Simulation summary

r²SCANh gives Sr2LuSbO6 (space group Fm-3m) a calculated minimum direct energy gap of 5.45 eV, a mass per unit volume of 6.81 g cm⁻³ and a ΔE vs. competing phases of 36 meV per atom. Experimentally, it has a density of 6.9 g/cm³ (cubic). DFT-HSE06 predicts that KSrTiOsO6 (space group Fddd) has an average volume per atom of 11.9 Å³/atom. r²SCAN+U+rVV10 gives Co2(TeO3)Cl2 (space group P21/m) an average volume per atom of 16.5 Å³/atom. DFT-HSE06 gives ScHf3N5 (space group Cm) a calculated minimum direct energy gap of 2.05 eV.